Simulation summary

non-crystalline InGaZnO$_{4}$, O atom (bonded to 1 In and 2 Ga; 3.28 Å from the defect) at an O vacancy (charge +2; the missing O was bonded to 1 Ga and 3 Zn; nearest metals Zn at 2.1 Å, Zn at 2.1 Å, Ga at 2.1 Å, Zn at 2.3 Å and Ga at 3.1 Å) | DFT (r2SCAN) (remark: not checked against measurements; a learned potential made the glass; without the cell's charged background, about 0.2 eV higher per unit of positive charge; with the core hole its sign may differ) | initial-state O 1s binding-energy shift (relative to its element's mean in the defect-free film): 0.06 eV | initial-state O 1s binding-energy shift (relative to the same atom without the defect): 0.11 eV